Calculated properties

According to harmonic transition-state theory on rev-vdW-DF2, Hf(NH)F2* dissociation into HfF2* and NH* on the Hf/N-terminated HfN(100) surface (remark: this method missed its lab check on barriers) has a log10 of the forward rate constant in s⁻¹ (200 °C) of -8.8, a log10 of the forward rate constant in s⁻¹ (300 °C) of -5.0, a log10 of the forward rate constant in s⁻¹ (400 °C) of -2.4 and a log10 of the backward rate constant in s⁻¹ (300 °C, per site at unit coverages) of 7.7.
At the r2SCAN meta-GGA level, Al3Ni2 (P-3m1, #164) (D513, tensile strain along [0001], remaining stresses relaxed) shows a volume change (at 15% tensile strain) of 8.5 %, a volume change (at 17.5% tensile strain) of 9.8 %, a volume change (at 20% tensile strain) of 11.3 %, a volume change (at 22.5% tensile strain) of 12.7 % and a volume change (at 25% tensile strain) of 14.0 %.
According to r²SCAN+rVV10, one Au adatom on free-standing monolayer 1H-MoS2 with two S vacancies, one per face at the closest possible separation, under 4% biaxial tensile strain (remark: this method missed its lab check) has a binding energy (at its deepest site, against the free atom, positive if bound) of 3.82 eV, an energy relative to the free atom (at the transition state for passing through) of -2.78 eV, an energy relative to bulk Au (at its deepest site) of 0.00 eV, an energy relative to bulk Au (at the transition state for passing through) of 1.04 eV, an energy relative to an adatom on the pristine sheet (at its deepest site) of -2.74 eV and an energy relative to an adatom on the pristine sheet (at the transition state for passing through) of -1.71 eV.
At the r2SCAN meta-GGA level, antipolar orthorhombic (Pbca) Hf0.5Zr0.5O2 with C on 1.56% of the anion sites and compensating vacancies on 1.56% of the O sites (stress-free, one quasi-random Hf16Zr16CO62 cell) (remark: not checked against measurements) shows an energy relative to the polar Pca21 phase of -9.3 meV per formula unit.
According to PBEsol ΔSCF on r²SCAN+rVV10 geometries, a C atom (in C5H7O2; bonded to 3 H and C; one of 2 alike) of reacted acetylacetone (enol) (split into C5H7O2 (on Al) and H (on O)) on clean (1-102) face of Al2O3 in the alpha phase (coverage 0.82 × 10¹⁴ cm⁻²) (remark: other products may be lower) has a core-level C 1s binding energy (from the vacuum level of the adsorbate-free surface, calibrated to one measured line) of 290.38 eV.
At the r²SCAN+rVV10 level, a shorted capacitor of wurtzite Al0.67Sc0.33N (0001) between Pt(111) electrodes (8 cation planes thick, ordered alloy with zigzag chains of the rarer cation, fcc Pt strained to fit the film, abrupt single-domain model, with Hf in place of all the outermost cations at its top interface, polarized away from the top interface, planes counted from the interface that the polarization points away from) (remark: not checked against measurements) shows a mean cation Bader charge in cation plane 7 of 2.23 e and a mean cation Bader charge in cation plane 8 of 2.19 e.
According to HSE06 on r²SCAN geometries, an O atom (bonded to 2 Ga and 1 Zn; 2.93 Å from the defect) at an O vacancy (charge 0; the missing O was bonded to 2 Ga and 1 Zn; nearest metals Ga at 1.2 Å, Ga at 1.7 Å, Zn at 2.7 Å, Ga at 3.1 Å and Zn at 3.3 Å) in amorphous Ga-Zn oxide (Ga:Zn = 1:1) (remark: such values missed their lab check; a learned potential made the glass; the sign means little, as η is near 1) has a quadrupole coupling C_Q of ¹⁷O of -4.71 MHz.
At the r2SCAN meta-GGA level, a Ga atom (bonded to 4 O; 3.23 Å from the defect) at interstitial H (charge -1; as H on metal; nearest metals Ga at 1.6 Å, Ga at 2.2 Å, Ga at 2.6 Å, In at 2.8 Å and Ga at 3.1 Å) in a-InGaO (In:Ga = 1:2) (remark: not checked against measurements; a learned potential made the glass; usually not the lowest form at this charge; without the cell's charged background, about 0.2 eV higher per unit of positive charge; with the core hole its sign may differ) shows an initial-state Ga 1s binding-energy shift (relative to its element's mean in the defect-free film) of -0.04 eV and an initial-state Ga 1s binding-energy shift (relative to the same atom without the defect) of 0.17 eV.